{"compound": "SmAg3Se3", "space_group": "R-3", "method": "HSE06 with independent particles", "electronic permittivity by independent particles on HSE06's bands": 7.47, "absorption coefficient at 193 nm on HSE06's bands [per μm]": 100.65}
{"compound": "Cu2In2SeS3", "space_group": "C2", "method": "HSE06 with independent particles", "electronic permittivity by independent particles on HSE06's bands": 6.44, "absorption coefficient at 248 nm on HSE06's bands [per μm]": 43.56}
{"compound": "RbGdS4", "space_group": "P4/nbm", "method": "HSE06 with independent particles", "electronic permittivity by independent particles on HSE06's bands": 5.13, "absorption coefficient at 193 nm on HSE06's bands [per μm]": 104.48}
{"compound": "Ag2ZnGeTe4", "space_group": "I-4", "method": "HSE06 with independent particles", "electronic permittivity by independent particles on HSE06's bands": 9.00, "absorption coefficient at 248 nm on HSE06's bands [per μm]": 91.82}
{"compound": "TlY2CuSe4", "space_group": "Cmcm", "method": "HSE06 with independent particles", "electronic permittivity by independent particles on HSE06's bands": 7.07, "absorption coefficient at 248 nm on HSE06's bands [per μm]": 90.34}
{"compound": "LaCu3S3", "space_group": "R-3", "method": "HSE06 with independent particles", "electronic permittivity by independent particles on HSE06's bands": 7.24, "absorption coefficient at 193 nm on HSE06's bands [per μm]": 91.08}
{"compound": "ZrOTe", "space_group": "P4/nmm", "system": "wavelength: 589", "method": "HSE06 with independent particles", "electronic permittivity by independent particles on HSE06's bands": 9.46}
{"compound": "CuPt-ordered GaAlAs2", "method": "HSE06 with independent particles", "electronic permittivity by independent particles on HSE06's bands": 8.82, "absorption coefficient at 248 nm on HSE06's bands [per μm]": 157.62}
{"compound": "orthorhombic ZnSnN2", "space_group": "Pna21", "system": "wavelength: 589", "method": "HSE06 with independent particles", "electronic permittivity by independent particles on HSE06's bands": 5.67}